amorphous GeSe2, one H2O molecule, at one cell's bottleneck, in a ring of 10 Ge and 10 Se atoms, centred 2.46 Å from the nearest atom of the undisturbed glass, closest contact H to Se 2.33 Å by rev-vdW-DF2 on r2SCAN+rVV10 geometries (remark: not checked against measurements; a learned potential made the glass; one of the path's saddles is unconfirmed, so the barrier may be too low) => permeation barrier (highest point on the lowest-barrier path through the glass, relative to the free gas) -0.10 eV, overall diffusion barrier along the optimal minimum-energy path (MEP) through the glass, referenced to the lowest-energy site 0.46 eV
low-density SiO₂ glass, one NO molecule, at one cell's bottleneck, centred 3.44 Å from the nearest atom of the undisturbed glass, closest contact O to O 3.07 Å by r2SCAN+rVV10 (remark: not checked against measurements; the glass is a bond-switching model; the search can miss sites where the gas takes an electron or reacts; what the saddle joins is unconfirmed; the top is approximate, as no saddle converged) => permeation barrier (highest point on the lowest-barrier path through the glass, relative to the free gas) -0.18 eV, overall diffusion barrier along the optimal minimum-energy path (MEP) through the glass, referenced to the lowest-energy site 0.16 eV, zero-point energy correction to the permeation barrier 0.01 eV